Q: What does LAK give for ZrN [F-43m]?
A: The total DOS at the Fermi energy is 0.308 states/eV per atom and the mean Fermi speed is 7.257 10⁵ m/s.

Q: What does PBE+D2 give for moly disilicide [Fm-3m]?
A: The total DOS at the Fermi energy is 0.766 states/eV per atom, the mean Fermi speed is 4.287 10⁵ m/s and the relative energy vs. the P6222 polymorph is 877.5 meV per atom.

Task: estimate the PBE result for PbRh [P63/mmc].
Answer: total DOS at the Fermi energy 0.383 states/eV per atom and mean Fermi speed 7.235 10⁵ m/s

Task: estimate the r²SCAN result for Ti6BSi2 [P-62m] ([1-100], [0001] shear strain component = +3%).
Answer: total DOS at the Fermi energy 0.529 states/eV per atom, ΔE vs. the undeformed cell 5.221 meV per atom and τ 3.828 GPa